Simulation summary

| Crystal | Symmetry | System | Method | Remark | Result |
|---|---|---|---|---|---|
| La₂ReO₅ (101) | I4/m, tetragonal | 9.9 Å thin film | CHGNet 0.3.0 (machine-learned potential) | - | γ_surf 0.81 J/m^2 |
| RuCo₂Ni (112̄0) | P6̄m2, hexagonal | 6.4 Å thin film | SevenNet-l3i5 (machine-learned potential) | - | γ_surf 2.51 J/m^2 |
| MoRh₆Ga | P4/mmm, tetragonal | - | HSE | - | density of states within about 0.4 eV of the Fermi energy 0.435 states/eV per atom; arithmetic mean of the Voigt and Reuss shear moduli 149.8 GPa; polycrystalline Young's modulus (Hill) 380.7 GPa; elastic stiffness coefficient c11 497.7 GPa; elastic stiffness coefficient c12 121.0 GPa; elastic stiffness coefficient c13 202.8 GPa |
| ordered Ta₀.₅Nb₀.₅As₀.₅P₀.₅ | Cc, monoclinic | Ge(As) (site 1 of 2), 1 out of 8 | DFT-LDA | - | calculated energy separation between the highest filled and lowest empty states 0.000 eV |
| CoVO₄ (100) | C2/m, monoclinic | 16.6 Å thin film | DFT-LDA | doubtful: the gap is so narrow that the bands may be crossed or inverted | calculated band-gap energy 0.08 eV |
| Sc₆ZnSe₅ | C2/m, monoclinic | V(Se)[0] (site 1 of 3), 36-atom simulation cell | r²SCAN | - | average outward displacement of the defect's nearest neighbors -0.014 Å; maximum host-atom displacement 0.035 Å |
| MgCd₅S₂Se₄ | R3, rhombohedral | V(S)[0] (next to 4 Cd), 24-atom simulation cell | B3LYP | - | calculated largest spacing between adjacent energy levels near the Fermi level 2.405 eV; calculated energy separation between the highest filled and lowest empty states 2.405 eV |
| Sc₂Cu₂In | P4/mbm, tetragonal | Ni(Cu), 1 out of 12 | GGA-PBEsol | - | density of states within about 0.4 eV of the Fermi energy 0.667 states/eV per atom |
| rock-salt HfN | Fm-3m | Ce substituting for Hf, 1 in 16 | TASK | - | density of states within about 0.4 eV of the Fermi energy 0.310 states/eV per atom |
| BaCoTaO₅ (110) | C2/c, monoclinic | 10.6 Å thin film | HSE | - | magnetization M 0.50 μB/atom |
| TlZnCl₃ | Cc, monoclinic | I(Cl) (site 2 of 3), 1 out of 18 | HSE | - | calculated largest spacing between adjacent energy levels near the Fermi level 4.863 eV; calculated energy separation between the highest filled and lowest empty states 4.863 eV |
| MgTaRh₂ | I4/mmm, tetragonal | - | GGA-PBEsol | - | formation enthalpy -0.55 eV/atom |